Computed values

DFT (r2SCAN) predicts that Li2NaTa3O9 (P-3m1) has a reciprocal of the direction-averaged inverse hole effective mass of 1.688 m_e. TASK gives Cs₂SnS₂O₈ (R-3m, no. 166) a reciprocal of the direction-averaged inverse hole effective mass of 2.032 m_e.